First-principles data

At the a collision-limit estimate on r²SCAN-D4//PBE0-D3(BJ) level, the gas-phase reaction MoF5(SH) → MoF5 + SH (remark: not checked against measurements) shows a common logarithm of an upper bound on the high-pressure-limit rate constant in s⁻¹ at 200 °C of 0.1, a common logarithm of an upper bound on the high-pressure-limit rate constant in s⁻¹ at 300 °C of 3.3 and a common logarithm of an upper bound on the high-pressure-limit rate constant in s⁻¹ at 400 °C of 5.5.